| compound | space group | system | functional | remark | result | observed |
|---|---|---|---|---|---|---|
| wurtzite MgTe | P63mc | -1.2% biaxial strain in the (0001) plane | HSEsol | - | theoretical E_gap 3.2 eV | unstrained MgTe (β, wurtzite, P63mc): band gap = 3.49 eV (direct) |
| GeSi5 | I-4m2 | under biaxial strain of -1.5% in the (110) plane | Tersoff (force field) | without LO-TO splitting | ω_max(Γ) 539 cm^-1 | - |
| CaCdZn10 | P6/mmm | - | MACE-MPA-0 (machine-learned potential) | - | lowest ω_opt(Γ) (< 0 if imaginary) -34.62 cm^-1 | - |
| Sc2Ge2Te5 | P-3m1 | - | GLLB-SC | - | theoretical smallest valence-to-conduction band gap at the same k-point 1.203 eV | - |